Crystal	Case	Functional	Remark	Result
dicobalt hexacarbonyl tert-butylacetylene adsorbed on bare amorphous InGaZnO4	molecularly adsorbed at 0.86 per nm²	r²SCAN+rVV10	one small patch, and a learned potential made the glass	net Bader charge on the adsorbate 0.01 e; vacuum level shift on adsorption -0.53 eV
splitting of chemisorbed SiClI2 into adsorbed SiI2 and a chlorine adatom on Si-terminated MoSi2(112) with the tetragonal structure	-	harmonic transition-state theory on r²SCAN+rVV10//rev-vdW-DF2	the same calculation in rev-vdW-DF2 missed its lab check on barriers; the saddle is mainly another motion than the bond's breaking	log10 of the forward rate constant in s⁻¹ (200 °C) 9.8; log10 of the forward rate constant in s⁻¹ (300 °C) 10.2; log10 of the forward rate constant in s⁻¹ (400 °C) 10.5
Hf0.5Zr0.5O2 + 6.25 at.% Ti (cation basis), orthorhombic Pbca, antipolar	+3% biaxial strain relative to the polar phase's (001) plane, lowest-energy orientation for this phase, one Hf15Zr15Ti2O64 SQS cell	r²SCAN+rVV10	-	effective coordination number of Ti 5.9; mean bond length of Ti 2.046 Å; effective coordination number of Hf 6.8; mean bond length of Hf 2.154 Å; effective coordination number of Zr 6.8; mean bond length of Zr 2.166 Å
bare C54-phase TiSi2(001)	reaction Hf(OiPr)4 → Hf(OiPr)3* + OiPr* (with further changes of bonds; Hf(OiPr)4 = tetraisopropoxohafnium), 1.57 nm² surface unit cell, gas-phase pressure of 10 Pa	transition-state theory on optB88-vdW//r²SCAN+rVV10	r2SCAN+rVV10 missed its lab check on sticking probabilities; a higher saddle may lie on the way; a lower path may exist; includes a rearrangement of the surface; other bonds change too; the product can fall back, so it assumes a further step that takes 1 s; the slab has a lower form	log10 of the net rate per site in s⁻¹, ignoring competing reactions (150 °C) -1.7; log10 of the net rate per site in s⁻¹, ignoring competing reactions (250 °C) -1.2; log10 of the net rate per site in s⁻¹, ignoring competing reactions (350 °C) -0.9; log10 of the net rate per site in s⁻¹, ignoring competing reactions (450 °C) -0.7
the reaction AlH3I* → AlH3* + I* on Al-terminated γ-TiAl(110)	-	harmonic transition-state theory on optB88-vdW//rev-vdW-DF2	the same calculation in rev-vdW-DF2 missed its lab check on barriers	log10 of the backward rate constant in s⁻¹ (300 °C, per site at unit coverages) 11.8
Cu native-oxide surrogate, Cu2O(100) with 5.6 bridging OH per square nanometer	reaction O-H* + MoCp2H2 → O-MoH(C5H5)2* + H2 (MoCp2H2 = bis(cyclopentadienyl)dihydridomolybdenum), 1.43 nm² surface unit cell, gas-phase pressure of 10 Pa	transition-state theory on optB88-vdW//r²SCAN+rVV10	r2SCAN+rVV10 missed its lab check on sticking probabilities; a higher saddle may lie on the way; an unconfirmed saddle; with estimated vibrations	log10 of the rate constant of the reaction from the adsorbed state in s⁻¹ (250 °C) -7.8
Be–Y pair (neutral atoms, isolated)	lowest-energy state found, with respect to the isolated atoms	scalar-relativistic CCSD(T)	not checked against measurements	interaction energy (0.8 Å apart) 92.65 eV; interaction energy (0.9 Å apart) 60.58 eV; interaction energy (1 Å apart) 39.61 eV; interaction energy (1.1 Å apart) 26.10 eV; interaction energy (1.2 Å apart) 17.53 eV; interaction energy (2 Å apart) 1.244 eV
hydroxylated m-HfO2(-111) with terminal and bridging OH coverages of 2.3 and 2.3 nm⁻²	N atom (bonded to N) of intact adsorbed N2O, adsorbate coverage of 0.76 per nm²	r²SCAN ΔSCF on r²SCAN+rVV10 geometries	its lab check passed, but had no case like this; less sure, as electrons probably drifted into a level that the hole pulls down	core-level N 1s binding energy (from the vacuum level of the adsorbate-free surface, calibrated to one measured line) 407.20 eV
asymmetric 43.2° grain boundary (5 -8 4)/(-10 -2 1) (Σ35) in CsCl-type RhAl	-	r2SCAN	-	excess volume per area 0.44 Å; shortest Al-Al distance 2.54 Å; shortest Al-Rh distance 2.37 Å; shortest Rh-Rh distance 2.71 Å
gas-phase ion-pair formation e⁻ + TaCl5(thf) → TaCl4(thf)⁺ + Cl⁻ + e⁻	thf: tetrahydrofuran	ωB97M-V//ωB97X-D3(BJ)	not checked against measurements	thermochemical threshold energy at 0 K 6.56 eV
CH3CHOH adsorbed on the Ru(0001) surface at an ethylbenzene precoverage of 1.3 nm⁻²	1.59 nm² cell, PhEt: ethylbenzene	optB88-vdW//rev-vdW-DF2	the same calculation in rev-vdW-DF2 missed its lab check on clean surfaces; the clean surface's cell may differ in width	change in adsorption energy from the clean surface (positive if weaker) 0.10 eV
gaseous SnMeCl2	name: dichloro(methyl)tin	binary-encounter-Bethe (BEB) theory on Hartree-Fock orbitals with an ωB97M-V threshold	not checked against measurements	total electron-impact ionization cross section at 10 eV 0.153 Å²; total electron-impact ionization cross section at 12 eV 0.431 Å²; total electron-impact ionization cross section at 15 eV 2.01 Å²; total electron-impact ionization cross section at 20 eV 5.20 Å²; total electron-impact ionization cross section at 30 eV 9.36 Å²; total electron-impact ionization cross section at 50 eV 12.5 Å²